Simulation summary

Compound	Symmetry	System	Method	Remark	Result	experimental value
InGaSe2	P3m1	sheet, 2 layers	LDA	-	cleaving energy 0.16 J m-2	-
Ir2Pt2GeSi3	Pm	-	r²SCAN	-	N(E) within ~0.4 eV of E_F 0.146 states/eV per atom	-
Si5C3	P-43m	Mn atom occupying a Si lattice site (MnSi) (next to 4 Si), site fraction 1/20	LAK	doubtful: the moment doesn't fit the electron count, so bands are partly filled on this k-mesh	total magnetization of the cell 1.963 Bohr magnetons; max. atomic spin moment m_s 2.415 Bohr magnetons	-
Ti3AlO6	R3	neutral Ti vacancy (VTi) (site 3 of 3), 40-atom host supercell, chemical potentials taken from the elemental phases	SevenNet-l3i5 (machine-learned potential)	-	formation energy E_f 1.77 eV	-
ZrTi3S2O6	C2/m	-	PBE	-	volume per atom 13.1 Å³ per atom	-
SnGeSi	Imm2	(100) surface plane, slab thickness 6.2 Å, H-passivated	PBEsol	-	E_vac − E_VBM 4.60 eV	-
NbWS3Se	P3m1	neutral S vacancy (site 1 of 3), 24-atom cell	GFN1-xTB (tight binding)	-	N(E) within ~0.4 eV of E_F 0.555 states/eV per atom	-
CaGeN2	I-42d	-	PBEsol	-	volume per atom 13.0 Å³ per atom	-
MgAl4	C2/m	(001) surface, 18.7 Å film	PBEsol	-	surface energy per unit area 1.18 J m-2	-
beta-tin	I4_1/amd	(100) surface plane, 14.8 Å thick layer	LDA	doubtful: it includes the strain energy of another functional's geometry	surface energy per unit area 0.64 J m-2	Sn (I41/amd): mean surface energy 0.673 J/m² (at melting point, in vacuum, zero creep)
Cs2SnPbI6	Pmn2_1	-	PET-OMat-S (machine-learned potential)	-	speed of sound (shear waves, polycrystal) 0.972 km/s; Debye temperature from elastic constants 88.93 K	-
pyrite-type copper disulfide	-	(001) surface plane, 11.4 Å thick layer	LDA	-	surface energy per unit area 0.44 J m-2	-